First-principles data

At the DFT (LDA) level, SrRbCO<sub>3</sub>F (space group P-6m2, #187) (+1% biaxial strain in the (10-10) plane) shows a calculated smallest direct gap of 4.062 eV.
At the DFT (PBEsol) level, Zn2SSe (space group Pmc21) shows a calculated smallest direct gap of 1.631 eV.
At the hybrid DFT (HSE06) level, ThRbCsGeS<sub>4</sub> (space group P2/m, #10) shows a calculated smallest direct gap of 2.730 eV.
At the M05 level, PbGeSiN<sub>4</sub> (space group Imma, #74) shows a calculated smallest direct gap of 2.522 eV.